Simulation summary

r2SCAN+rVV10 predicts that a zero-bias MIM junction of FE ZrO2(001) (Pca2_1) with W(110) on both sides (8 cation planes thick, bcc W strained to fit the film, abrupt single-domain model, polarization counted from cubic fluorite, with 1/2 H added for each outermost cation at its top interface, polarized toward the top interface, at the interface that the polarization points away from) (remark: not checked against measurements) has an interfacial O–W contact density (O in the film, W in the electrode) of 17.5 per nm², a minimum O(film)–W(electrode) interatomic distance d_min of 2.04 angstrom, a mean contact distance between the film's oxygen and the electrode's tungsten atoms of 2.15 angstrom, an interfacial Zr–W contact density (Zr in the film, W in the electrode) of 28.8 per nm², a minimum Zr(film)–W(electrode) interatomic distance d_min of 2.98 angstrom and a mean contact distance between the film's zirconium and the electrode's tungsten atoms of 3.45 angstrom.